Simulation summary

[PBEsol+DMFT] trigonal Rh₅Co (P-3m1, trigonal), (0001) in-plane biaxial strain of +1%: largest lasting moment of a d shell in the paramagnet = 1.020 μB, largest instantaneous moment of a d shell = 1.769 μB, mass enhancement of the quasiparticles = 1.664
[PBEsol+DMFT] cubic Pb₂FeSbO₆ (Fm-3m, cubic) (remark: not the ground state): largest lasting moment of a d shell in the paramagnet = 4.677 μB, largest instantaneous moment of a d shell = 4.708 μB
[PBEsol+DMFT] orthorhombic NbGeO₄ (Cmmm, orthorhombic): largest lasting moment of a d shell in the paramagnet = 0.166 μB, largest instantaneous moment of a d shell = 1.432 μB, mass enhancement of the quasiparticles = 1.151
[PBEsol+DMFT] trigonal Ru₃RhCo₆ (P3m1, trigonal), uniaxial strain ε = +1.5% along [1-100]: largest lasting moment of a d shell in the paramagnet = 0.830 μB, largest instantaneous moment of a d shell = 1.661 μB, mass enhancement of the quasiparticles = 1.934
[PBEsol+DMFT] rhombohedral LaNi₂TaO₆ (R3, rhombohedral): largest lasting moment of a d shell in the paramagnet = 1.873 μB, largest instantaneous moment of a d shell = 1.914 μB
[PBEsol+DMFT] tetragonal Ni₈Ga (I4/mmm, tetragonal): largest lasting moment of a d shell in the paramagnet = 0.244 μB, largest instantaneous moment of a d shell = 1.030 μB, mass enhancement of the quasiparticles = 2.019
[PBEsol+DMFT] monoclinic PdPt₅ (C2/m, monoclinic): largest lasting moment of a d shell in the paramagnet = 0.086 μB, largest instantaneous moment of a d shell = 0.752 μB, mass enhancement of the quasiparticles = 1.022
[PBEsol+DMFT] trigonal VSeTe (P-3m1, trigonal): largest lasting moment of a d shell in the paramagnet = 0.738 μB, largest instantaneous moment of a d shell = 1.982 μB, mass enhancement of the quasiparticles = 1.721
[PBEsol+DMFT] tetragonal CrCo₂PtN (P4/mmm, tetragonal): largest lasting moment of a d shell in the paramagnet = 1.450 μB, largest instantaneous moment of a d shell = 2.463 μB, mass enhancement of the quasiparticles = 2.209
[PBEsol+DMFT] Mn2CoIn (F-43m), +1.2% biaxial strain in the (001) plane: largest lasting moment of a d shell in the paramagnet = 3.299 μB, largest instantaneous moment of a d shell = 3.514 μB
[PBEsol+DMFT] tetragonal Dy₂CuO₄ (I4/mmm, tetragonal): largest lasting moment of a d shell in the paramagnet = 0.237 μB, largest instantaneous moment of a d shell = 0.796 μB, mass enhancement of the quasiparticles = 2.085
[PBEsol+DMFT] monoclinic SnV₂S₂Se₄ (C2/m, monoclinic): largest lasting moment of a d shell in the paramagnet = 0.246 μB, largest instantaneous moment of a d shell = 1.795 μB, mass enhancement of the quasiparticles = 1.221